Simulation summary

## C10H8CdCl2N2 [No. 50]
r²SCAN+rVV10 results
average net Bader charge per N atom: -1.33 e
average net Bader charge per H atom: 0.10 e
average net Bader charge per Cd atom: 1.23 e
average net Bader charge per C atom: 0.20 e
average net Bader charge per Cl atom: -0.69 e

## GaVMo3S8 [R3m]
r2SCAN results
average net Bader charge per Ga atom: 1.31 e
average net Bader charge per V atom: 1.45 e
average net Bader charge per Mo atom: 1.30 e
average net Bader charge per S atom: -0.83 e

## (NH4)2Fe3(P2O7)2·2H2O [No. 14]
r²SCAN+U+rVV10 results
average net Bader charge per N atom: -1.19 e
average net Bader charge per H atom: 0.55 e
average net Bader charge per Fe atom: 1.56 e
average net Bader charge per P atom: 3.86 e
average net Bader charge per O atom: -1.52 e

## Cr-Ni-Rh compound CrNi2Rh5 [No. 139]
r2SCAN results
average net Bader charge per Cr atom: 1.03 e
average net Bader charge per Ni atom: 0.18 e
average net Bader charge per Rh atom: -0.28 e

## Sr-Ni-Cu-Ga compound SrNiCuGa [No. 160]
r2SCAN results
average net Bader charge per Sr atom: 1.34 e
average net Bader charge per Ni atom: -0.65 e
average net Bader charge per Cu atom: -0.49 e
average net Bader charge per Ga atom: -0.21 e

## cubic perovskite CsYbF3
r2SCAN results
average net Bader charge per Cs atom: 0.88 e
average net Bader charge per Yb atom: 1.70 e
average net Bader charge per F atom: -0.86 e

## magnesium cobalt chromium oxide (Mg30CoCrO32) [No. 123]
r²SCAN+U results
average net Bader charge per Mg atom: 1.74 e
average net Bader charge per Co atom: 0.69 e
average net Bader charge per Cr atom: 1.82 e
average net Bader charge per O atom: -1.71 e

## zirconium tantalum vanadium germanide (ZrTaV2Ge2) [No. 99]
r2SCAN results
average net Bader charge per Zr atom: 1.42 e
average net Bader charge per Ta atom: 0.71 e
average net Bader charge per V atom: 0.57 e
average net Bader charge per Ge atom: -1.64 e